Compound  Case  Theory  Remark  Result
Rh(CH2CHCH2)(CO)2 adsorbed on Rh(111) precovered with 9.9 H per nm²  1.01 nm² cell  rev-vdW-DF2  -  total net Bader charge summed over the adsorbate atoms -0.07 e; ΔWF on adsorption -0.62 eV; highest adsorbate normal-mode frequency (harmonic approximation) 3126 cm⁻¹
NH$_{2}$ on the Ru(10$\bar{1}$5) surface at a p-cymene precoverage of 0.6 molecules nm⁻²  1.69 nm² cell, cymene: p-cymene  rev-vdW-DF2  the search may have missed a lower arrangement of the layer  total net Bader charge summed over the adsorbate atoms -0.37 e; ΔWF on adsorption -0.12 eV; highest adsorbate normal-mode frequency (harmonic approximation) 3445 cm⁻¹
Al(CH$_{3}$)$_{2}$ adsorbed on an aluminum-terminated RuAl(100) slab precovered with 5.6 chlorine atoms per nm²  surface cell area 1.07 nm²  rev-vdW-DF2  the search may have missed a lower arrangement of the layer  total net Bader charge summed over the adsorbate atoms 0.59 e; ΔWF on adsorption -0.56 eV; highest adsorbate normal-mode frequency (harmonic approximation) 3007 cm⁻¹
HCO_ad on the molybdenum (321) facet already bearing Cp ligands at a surface density of 2.4 nm⁻²  surface cell area 1.67 nm²  rev-vdW-DF2  the layer rearranges into a lower form than its reference  total net Bader charge summed over the adsorbate atoms -1.19 e; ΔWF on adsorption 0.05 eV; highest adsorbate normal-mode frequency (harmonic approximation) 2870 cm⁻¹
Ir(CH$_{2}$CHCH$_{2}$)(CO)$_{3}$ on the (211) surface of iridium precovered with 5.5 hydrogen atoms per nm²  surface cell area 1.82 nm²  rev-vdW-DF2  an adsorbed state may be short-lived; it may split as it lands  total net Bader charge summed over the adsorbate atoms -0.29 e; ΔWF on adsorption -0.17 eV
BCl$_{3}$ on Cl-functionalized α-cristobalite SiO$_{2}$(101) (4.9 Cl per nm²)  0.61 intact molecules per nm²  r2SCAN+rVV10  -  q$_{ads}$ (Bader, net) 0.00 e; adsorption-induced vacuum level shift 0.01 eV
Hf(NEtMe)4 adsorbed on Si(100)-(2×1), with one F on each dimer atom  0.42 intact molecules per nm²  r2SCAN+rVV10  partly dissociated, with a bond stretched by over 18%; at best metastable, as a reacted form is lower in r2SCAN+rVV10  q$_{ads}$ (Bader, net) 0.16 e; adsorption-induced vacuum level shift -0.91 eV